First-principles data

Crystal; Functional; Remark; Base-10 logarithm of the forward reaction rate constant in s⁻¹ at 200 °C; Base-10 logarithm of the forward reaction rate constant in s⁻¹ at 300 °C; Base-10 logarithm of the forward reaction rate constant in s⁻¹ at 400 °C; log10 of the reverse rate coefficient in s⁻¹ per surface site at 300 °C, for unit coverages of the reacting species
CH3CH2CH2CH* → CH3CH2CH2C* + H* on Ru(0001); harmonic transition-state theory on RPBE//rev-vdW-DF2; -; 13.0; 13.1; 13.1; 6.9
the reaction BHOH* → BOH* + H* on Mo(111); harmonic transition-state theory on optB88-vdW//rev-vdW-DF2; the same calculation in rev-vdW-DF2 missed its lab check on barriers; 10.8; 11.2; 11.5; 10.1